Calculated properties

Ta-W-Ti compound TaW2Ti (space group Imm2, no. 44) | r2SCAN meta-GGA | density: 15.03 g/cm³ | mean distance to the nearest neighbour: 2.719 Å | lattice constant a: 3.190 Å | lattice constant b: 4.530 Å | lattice constant c: 9.120 Å | mean distance from the Ti site to its 8 nearest neighbours: 2.807 Å
ordered VTe0.5Se1.5 (space group P-3m1, no. 164) | r2SCAN+D3(BJ) | density: 5.925 g/cm³ | mean distance to the nearest neighbour: 2.531 Å | lattice constant a: 6.907 Å | lattice constant c: 6.327 Å | mean distance from Te to its 3 nearest neighbours: 2.685 Å | mean distance from Se to its 3 nearest neighbours: 2.500 Å
CaF2-type PtGa2, uniaxially strained by -1% along [001] | r2SCAN meta-GGA | density: 10.65 g/cm³ | mean distance to the nearest neighbour: 2.568 Å | shortest distance from Pt to its first shell of neighbours: 2.568 Å | longest distance from Pt to its first shell of neighbours: 2.568 Å | mean transverse strain: 0.444 %
ZrV3N4 (zirconium vanadium nitride) (space group I4/mmm, no. 139) | r2SCAN meta-GGA | density: 6.487 g/cm³ | mean distance to the nearest neighbour: 2.080 Å | lattice constant a: 4.271 Å | lattice constant c: 8.422 Å | mean distance from the V site to its 6 nearest neighbours: 2.117 Å